Within PET-MAD-S 1.6 (machine-learned potential), trigonal CsF6SnTl (P312) (remark: without LO-TO splitting) is found to have a maximum zone-center phonon frequency (no LO-TO splitting) of 548 cm^-1.
orthorhombic Al2GaN4Y (Pmm2) was studied in BLYP (remark: doubtful: it includes the strain energy of another functional's geometry), where its ΔHf equals -1.13 eV atom⁻¹.